With GGA-PBEsol, we obtain for V_Si (q = 0) (next to 1 C) in Si3CGe2 in C2221, no. 20 (24-atom cell) a theoretical gap between filled and empty levels of 0.000 eV.
Calculations on Al_Si in ordered Ge0.875Si0.125 in P21/m, no. 11 (1 in 4) with r²SCAN yield a theoretical gap between filled and empty levels of 0.000 eV.
With HSE, we obtain for a neutral Hg vacancy (next to 4 Te) in Hg5SSeTe3 in Cm (30-atom cell) (remark: doubtful: the moment doesn't fit the electron count, so bands are partly filled on this k-mesh) a theoretical gap between filled and empty levels of 0.000 eV, a net spin moment of the cell of 0.998 μB and a largest spin moment on one atom of 0.122 μB.
Calculations on V_Sn (q = 0) in MgSc2SnN4 in Pmm2, no. 25 (32-atom cell) with HSE yield a theoretical gap between filled and empty levels of 0.000 eV.
Calculations on Mn_Cu (site 2 of 2) in Rb2Cu2TiTe4 in C222, no. 21 (1 in 8) with HSE yield a theoretical gap between filled and empty levels of 0.380 eV, a net spin moment of the cell of 4 μB and a largest spin moment on one atom of 4.278 μB.
Calculations on As substituting for S in Zn4O3S in I-42m (1 in 4) with GGA-PBEsol yield a theoretical gap between filled and empty levels of 0.000 eV.
Calculations on As_N (site 3 of 4) in ordered Sc0.625Al0.375N in R-3m, no. 166 (12.5% As) with r2SCAN+rVV10+SOC yield a theoretical gap between filled and empty levels of 0.000 eV.
With GGA-PBEsol, we obtain for a neutral Ga vacancy (site 4 of 4) in Ga4Al3AsSb6 in P1 (42-atom cell) (remark: doubtful: the moment doesn't fit the electron count, so bands are partly filled on this k-mesh) a theoretical gap between filled and empty levels of 0.000 eV.
Calculations on Cs2SnHgBr6 in Fm-3m, no. 225 with r2SCAN+D3(BJ) yield a theoretical gap between filled and empty levels of 0.000 eV.
Calculations on CuB2SnO6 in P-1 with DD-RSH-CAM yield a theoretical gap between filled and empty levels of 6.248 eV and a largest spin moment on one atom of 0.905 μB.
With OFR2, we obtain for Cd_Hg (q = 0) (next to 3 S and 1 Te) in CdHgSTe in R3m, no. 160 (32-atom cell) a theoretical gap between filled and empty levels of 0.000 eV.
Calculations on In5Ga2AsSb6 in Cm, no. 8 with HSE yield a theoretical gap between filled and empty levels of 0.022 eV.
Calculations on stannite Cu2CdSnTe4 with M06-HF yield a theoretical gap between filled and empty levels of 5.478 eV.
With LDA, we obtain for In5Al2Sb7 in P1, no. 1 a theoretical gap between filled and empty levels of 0.000 eV.
Calculations on Cl_i (q = 0) in Cs3MnCl5 in I4/mcm, no. 140 (36-atom cell) with HSE yield a theoretical gap between filled and empty levels of 2.186 eV, a net spin moment of the cell of 19 μB and a largest spin moment on one atom of 4.444 μB.
With GGA-PBEsol, we obtain for Sb substituting for S in Li2PbSnS2Se2 in C2 (1 in 8) a theoretical gap between filled and empty levels of 0.125 eV.